With PET-OMat-S (machine-learned potential), we obtain for Ta3TiGe2Si6 (C2) a Voigt–Reuss–Hill shear modulus of 111.8 GPa, a polycrystalline Young's modulus (Hill) of 273.3 GPa, a maximum phonon frequency at Γ (simulation cell) of 389.9 cm-1 and an E_mix (ref. Ti2GeSi3 and Ta2GeSi3, both C2) of -6.926 meV/atom. With DFT (PBEsol), we obtain for a (100) film of RhGe (about 9 Å thick) a calculated bandgap energy of 0.0 eV. With DFT (PBE), we obtain for a neutral O interstitial in alpha-NaFeO2-type NaInO2 (R-3m) (under +2.4% of biaxial strain in the (0001) plane (on the ordered crystal's own axes), 28-atom cell, from the pure elements) a formation energy of 1.2 eV. As measured, NiCl2 (R-3m) has a band gap of 4.7 eV. With LDA+U, we obtain for CdCl2-type NiCl2 a calculated bandgap energy of 2.7 eV.